formula, symmetry, system, functional, result
rhombohedral digallium trisulfide, "R-3c, no. 167", +1.2% biaxial strain parallel to (0001), CHGNet 0.3.0 (machine-learned potential), lowest optical phonon at the zone centre (negative if imaginary) -81.33 cm⁻¹
rhombohedral YScAl2N4, "R-3m, no. 166", -, PET-MAD-S 1.6 (machine-learned potential), lowest optical phonon at the zone centre (negative if imaginary) 72.96 cm⁻¹
tetragonal Sr4N2O, "I4/mmm, no. 139", -, GGA-PBE, lowest optical phonon at the zone centre (negative if imaginary) -160.8 cm⁻¹
CuPt-ordered Ga2PAs, -, -, GGA-PBE, lowest optical phonon at the zone centre (negative if imaginary) 69.15 cm⁻¹
CdZnSSe, P3m1, -, GGA-PBE, lowest optical phonon at the zone centre (negative if imaginary) 45.16 cm⁻¹
trigonal CdMgSSe, "P3m1, no. 156", -, GGA-PBE, lowest optical phonon at the zone centre (negative if imaginary) 58.16 cm⁻¹
trigonal SrGaSnH, "P3m1, no. 156", -, GGA-PBE, lowest optical phonon at the zone centre (negative if imaginary) 96.53 cm⁻¹
InGa3TeSe3, P3m1, +2% uniaxial strain along [11-20], PBE+D3(BJ), lowest optical phonon at the zone centre (negative if imaginary) 17.17 cm⁻¹
tetragonal BeTeO4, "I-4, no. 82", -, MACE-MPA-0 (machine-learned potential), lowest optical phonon at the zone centre (negative if imaginary) 164.6 cm⁻¹
trigonal PtSeTe, "P3m1, no. 156", under an applied pressure of 2 GPa, r2SCAN+rVV10, lowest optical phonon at the zone centre (negative if imaginary) 130.3 cm⁻¹
Rb4PtPdC4, P-3m1, -, GGA-PBEsol, lowest optical phonon at the zone centre (negative if imaginary) 36.56 cm⁻¹
tetragonal HgBa2Ca2Pd3O8, "P4/mmm, no. 123", -, PET-OMat-S (machine-learned potential), lowest optical phonon at the zone centre (negative if imaginary) -103.4 cm⁻¹
HfSSe, -, 2D sheet, GGA-PBE, lowest optical phonon at the zone centre (negative if imaginary) 104.4 cm⁻¹
monoclinic YIn2GaN4, "Cm, no. 8", -, PET-MAD-S 1.6+D3(BJ) (machine-learned potential), lowest optical phonon at the zone centre (negative if imaginary) 88.18 cm⁻¹
BaSrNiSbO6, F-43m, -, MACE-MPA-0 (machine-learned potential), lowest optical phonon at the zone centre (negative if imaginary) -94.02 cm⁻¹
orthorhombic Ge2HfTiO6, "Pmm2, no. 25", -, GGA-PBE, lowest optical phonon at the zone centre (negative if imaginary) -166.4 cm⁻¹; mean electronic relative permittivity 5.838